Within DFT-PBEsol, Pd4Pt2AlIn (I4/mmm) is found to have a calculated band gap of 0.0 eV.
Within DFT-PBEsol, a (100)-oriented Cu<sub>2</sub>SiS<sub>3</sub> surface (Cmc2<sub>1</sub>) (5.4 Å slab) is found to have a specific surface energy of 0.3 J/m^2.
Within DFT-r2SCAN, neutral antisite Pt on the Ga sublattice (site 1 of 3) in Sr<sub>2</sub>Ir<sub>3</sub>PtGa<sub>4</sub> (P-4m2) (30-atom simulation cell, with respect to the elemental phases) is found to have an E<sub>form</sub> of 1.1 eV.
Within DFT-PBEsol, CdSnO3 (R3c) is found to have a V/N of 12 Å^3/atom.
rock-salt hafnium(III) nitride was studied in PBEsol+SOC, where its D(E) averaged from about 0.4 eV below to about 0.4 eV above E<sub>F</sub> equals 0.290 states/eV per atom.
The (010) surface of VTaO4 (P21/c) (9.4 Å film) was studied in DFT-PBEsol, where its electron work function equals 5.3 eV.
ordered KI<sub>0.75</sub>Cl<sub>0.25</sub> (Pm-3m) was studied in PET-OMAD-S (machine-learned potential), where its ΔE<sub>f</sub> equals -1.7 eV/atom.
HfSn<sub>2</sub>GeO<sub>8</sub> (Immm) was studied in mBEEF, where its calculated direct band gap equals 2.165 eV.
Within vdW-DF-cx, an Ir-for-Rh substitution in NbRhCu<sub>4</sub> (F-43m) (substitution level 1/4) is found to have a D(E) averaged from about 0.4 eV below to about 0.4 eV above E<sub>F</sub> of 0.408 states/eV per atom.
a (110)-oriented Zr<sub>4</sub>CN<sub>3</sub> surface (P4/mmm) (6.9 Å slab) was studied in DFT-PBEsol, where its specific surface energy equals 1.6 J/m^2.
Neutral antisite Al on the Ni sublattice (site 1 of 2) in Ni<sub>2</sub>AgCuAl<sub>6</sub> (P3m1) (40-atom simulation cell, with respect to the elemental phases) was studied in DFT-r2SCAN (remark: doubtful), where its E<sub>form</sub> equals 2.6 eV.
A neutral O vacancy (site 7 of 8) in ordered Cd<sub>0.5</sub>Zn<sub>0.5</sub>O (Cm) (32-atom simulation cell, with respect to the elemental phases) was studied in r2SCAN+D3(BJ)-ATM (remark: doubtful: it includes the strain energy of another functional's geometry), where its E<sub>form</sub> equals 2.6 eV.